Computed values

formula & symmetry & case & functional & result \\
\hline
ScTiO & P4/nmm & (110) surface, 8.9 Å film & MS0 & near-Fermi-level density of states (DOS, window half-width ≈ 0.2 eV) 0.754 states/eV per atom \\
Na3Ba3AsSb2 & P-62m & neutral Ba-on-Na antisite, 27-atom cell, from the pure elements & PBEsol & formation energy 0.33 eV \\